DFT results

Within RPBE//rev-vdW-DF2, Mo(acac)3* → Mo(CH₃C(O)CC(CH₃)O)(acac)2* + H* on Zn-modified Mo(110) (Zn coverage 14.3 nm⁻²) (1.75 nm² cell, acac: acetylacetonate) (remark: the reactant is unbound in this method, so this means little) is found to have a barrier height from the adsorbed reactant to the transition state of 3.12 eV.
the elementary step Rh(Me-amd)(CO)₂* → Rh(CO)₂* + Me-amd* on the Rh(111) surface (Me-amd: N,N'-dimethylacetamidinate) was studied in optB88-vdW//rev-vdW-DF2 (remark: the same calculation in rev-vdW-DF2 missed its lab check; a ligand is bound by another atom than usual), where its barrier height from the adsorbed reactant to the transition state equals 0.26 eV.